Calculated properties

Task: estimate the r²SCAN+D3(BJ) result for titanium substituting for vanadium (Ti_V) in tetragonal V2Ba2O5 (space group P4/mmm, No. 123) (1 in 8).
Answer: average DOS within approximately ±0.4 eV of the Fermi level 0.308 states/eV per atom, DOS spin polarization near EF 82.99 % and maximum local spin moment 1.805 μ_B

Task: estimate the HLE17 result for the (110) surface of BiNbO4 (space group Cmc21) (3.8 Å film).
Answer: conduction band minimum below the vacuum level 5.22 eV

Q: What does DFT-r2SCAN give for a neutral strontium vacancy (V_Sr) (site 2 of 4) in tetragonal Bi4Sr10O3 (space group I4/mmm, No. 139) (34-atom cell) (remark: doubtful)?
A: The average DOS within approximately ±0.4 eV of the Fermi level is 0.308 states/eV per atom.

Task: estimate the DFT-PBEsol result for hafnium substituting for zirconium (Hf_Zr) (16-fold site) in monoclinic CuZr4N2 (space group P2_1/m, No. 11) (1 in 16).
Answer: average DOS within approximately ±0.4 eV of the Fermi level 0.514 states/eV per atom

Q: What does r²SCAN+rVV10 give for a neutral Nb vacancy in PtNb2S4Se2 (space group C2/m) (27-atom cell, from the pure elements)?
A: The E_f is 6.71 eV.

Task: estimate the DFT-PBEsol result for monoclinic GaAlIn2ScN5 (space group Cm, No. 8).
Answer: Hill shear modulus 62.64 GPa, VRH Young's modulus 165.9 GPa, maximum phonon frequency at Γ (simulation cell) 681.0 cm-1, ScIn2Ga2N5–ScIn2Al2N5 mixing energy (Cm endmembers as reference) 0.440 meV atom⁻¹, Poisson's ratio νH in the Hill approximation 0.324 and polycrystalline longitudinal sound velocity 6.596 km/s

Q: What does HSE06+D3(BJ) give for monoclinic PtVSe4 (space group C2/m, No. 12)?
A: The net magnetization is 0.17 Bohr magnetons per atom.

Task: estimate the DFT-r2SCAN result for bromine substituting for sulfur (Br_S) in stannite SnZnAg2S4 (1 in 16) (remark: doubtful).
Answer: cell spin magnetic moment 0.111 μ_B and maximum local spin moment 0.022 μ_B

Q: What does SevenNet-l3i5+D3(BJ) (machine-learned potential) give for La2Al2SiGeO10 (space group C2)?
A: The maximum phonon frequency at Γ (simulation cell) is 889.5 cm-1.

Q: What does DFT-r2SCAN give for the (101) tetragonal Ni5ZrSc4 surface (space group P4/mmm, No. 123) (12.2 Å film)?
A: The workfunction is 3.73 eV.

Task: estimate the DFT-PBEsol result for the (110) tetragonal CuAu2Sc3 surface (space group P4/mmm, No. 123) (9.4 Å film).
Answer: surface formation energy 1.31 J/m²

Task: estimate the DFT-r2SCAN result for a (11-20)-oriented film of InAgSe2 (about 9 Å thick (on the ordered crystal's own axes)).
Answer: theoretical Eg 1.05 eV

Q: What does DFT-r2SCAN give for BeZnS2 (space group I-42d)?
A: The lattice parameter along the a axis is 5.152 Å and the cell parameter along the c axis is 10.13 Å.

Q: What does DFT-PBEsol give for the (100) orthorhombic Al4InP4As surface (space group Imm2, No. 44) (7.9 Å film)?
A: The surface formation energy is 0.86 J/m².

Q: What does DFT-r2SCAN give for scandium substituting for magnesium (Sc_Mg) (site 3 of 3) in monoclinic Mg5P8 (space group C2/m, No. 12) (1 in 10)?
A: The theoretical maximum bandgap in the neighbourhood of the Fermi energy is 0.870 eV and the theoretical HOMO-LUMO energy gap ΔEHL is 0.000 eV.

Q: What does DFT-r2SCAN give for a Rb-for-K substitution (6-fold site) in K3ReH6 (space group Fm-3m, no. 225) (1 of 12 replaced)?
A: The lattice parameter along the a axis is 8.581 Å, the average nearest-neighbor distance at the 6-coordinate dopant site is 2.537 Å and the volume change per atom is 1.762 %.